Computed values

When an added F atom (bonded to 1 Si at 1.68 Å; 2.4 Å into the amorphous SiO2 from the interface at the Si face (0001) of 4H-SiC) at a regular C-C bond with added 2 F (charge -2; 0.2 Å into the amorphous SiO2 from the interface at the Si face (0001) of 4H-SiC) in a stack of polar-face SiO₂/4H-SiC interface model 4 is calculated with r2SCAN ΔSCF on HSE06 geometries (remark: atoms' shifts narrowly missed their lab check; one small model of the interface; the passivant doesn't stay bonded at the defect), the binding-energy separation between the F 1s core level and the 4H-SiC VBM (calibrated with one measured line) is 681.78 eV.
When P21/c HfO₂ with 12.5% of the cations replaced by Al and 6.25% by Mo (σ = 0, single SQS configuration, Hf₂₆Al₄Mo₂O₆₄) is calculated with r²SCAN (remark: not checked against measurements), the total energy relative to the ferroelectric orthorhombic phase (Pca21) is -70.1 meV per formula unit.
We ran r2SCAN with HSE06 band edges on the Moᵢ defect in Al₃InAs₄ (P4̄3m, no. 215) (ordered alloy) (remark: a lower state may be missing; a further charge may be stable) and found that its lower end of the stable charge-state range is 0.00 e.
When the reaction H2O(g) → O(surface) + H2(g) on O adsorbed on clean Ta(110), coverage 4.3 nm⁻² (surface unit cell of 0.92 nm²) is calculated with r2SCAN+rVV10 (remark: this method missed its lab check), the ΔE_r averaged over coverage from 0 to this value is -2.92 eV.
We ran PBEsol on HSE06 geometries on the C_O–Zr_Hf complex in monoclinic hafnium dioxide (charge +3, spin 1/2, on the O site with 3 Hf at a mean 2.08 Å, about C1 symmetry, nucleus: C with 2 O at 1.38 to 1.40 Å, 2 Hf at 2.31 to 2.45 Å and 1 Zr at 2.63 Å, part of the defect and with the most spin) and found that its A_iso(¹³C) is 73.7 MHz, its ¹³C anisotropic hyperfine parameter b (A∥ = a + 2b) is 52.3 MHz and its spin density integrated over the atom's Voronoi cell is 0.489 electrons.
When the Arᵢ defect in pentatitanium trisilicide (P6₃/mcm, no. 193) (lowest-energy site, Ar coordinated by 6 Ti) is calculated with r²SCAN, the Ar Bader charge is -0.43 e and the Bader atomic volume of argon is 15.3 Å^3.
We ran HSE06 on interstitial B in ZrSiO4 (I41/amd) (in the lowest form on its migration path) (remark: a rival form or path lies close; not checked against measurements) and found that its lowest diagonal component of the elastic dipole tensor in its principal axes, for charge state -1 and a Fermi level at the valence band edge (positive if it swells the crystal) is 8.6 eV, its intermediate principal component of the defect elastic dipole in charge state -1, Fermi energy at the valence-band maximum, positive for a defect that expands the host is 25.6 eV and its largest elastic dipole eigenvalue at charge -1, Fermi energy at the valence-band maximum (positive if the lattice expands) is 30.8 eV.
When a C atom (in C6H7; bonded to 3 C, and to Al of the surface) of reacted Pt(MeCp)Me3 (split into C3H9Pt (on Al) and C6H7 (on Al)) on bare Al(111) (coverage 0.91 per nm²) is calculated with PBEsol ΔSCF on r2SCAN+rVV10 geometries (remark: its lab check passed, but had no case like this; other products may be lower; a charge-transfer final state, so the main line may lie higher), the C 1s core-level binding energy (CLBE, Fermi-level reference, aligned to one measured peak) is 285.20 eV.